Be3OsLiSi (space group #160) | r2SCAN | r2SCAN resistivity of a square wire of width 8 nm at 300 K: 46.5 uOhm cm
CaNi2P2 (space group I4/mmm) | r2SCAN | r2SCAN resistivity of a square wire of width 8 nm at 300 K: 20.4 uOhm cm
Al2TiGe (space group #139) | r2SCAN | r2SCAN resistivity of a square wire of width 8 nm at 300 K: 45.1 uOhm cm
FeSi (space group Pm-3m) | r2SCAN | r2SCAN resistivity of a square wire of width 8 nm at 300 K: 85.8 uOhm cm